Simulation summary

Compound; Functional; Reactant Re-Br distance to the leaving group [Å]; Cumulative Wiberg-Mayer bond order of the leaving ligand to the remaining fragment; Reciprocal of the compliance constant of the bond that breaks [N/m]; Bader fragment charge of the leaving ligand before dissociation [e]; De to unrelaxed fragments [kJ mol⁻¹]
gas-phase reaction ReBr2 → ReBr + Br; PBE0-D3(BJ); 2.416; 0.80; 220; -0.52; 444